Simulation summary

(111) L12 yttrium trialuminide surface | r²SCAN | workfunction: 4.11 eV
Li2SrBr4 (Imma) | r2SCAN+U, scaled to measurement | Mn²⁺ luminescence energy from r2SCAN+U: 2.06 eV
PtZrO4 (P-421m) | r²SCAN | formation enthalpy: -2.10 eV/atom
(001) In3Se4S surface (Cm), slab: large | RPBE | ΔE_ads(COOH) at the RPBE level: 0.11 eV
CuAlP2Se6 (R3) | r2SCAN+D4 | mean atomic volume: 23.2 Å3/atom
irarsite (IrAsS) (P213) | r2SCAN+rVV10 | formation enthalpy: -0.71 eV/atom
Zr3Ni2Si3 (P-62m) | r²SCAN | mean atomic volume: 16.3 Å3/atom
Tl2Pb2Te3 (R-3m) | r2SCAN+rVV10 | weighted surface energy γ̄ (Wulff shape): 0.32 J/m² | percentage area of the main crystallographic form in the equilibrium habit: 34 % | particle flatness (Wulff model): 1.4 | elongation of the Wulff shape: 1 | sphericity of the Wulff shape: 0.90 | formation energy ΔEf for a 5 nm crystallite: -0.325 eV/atom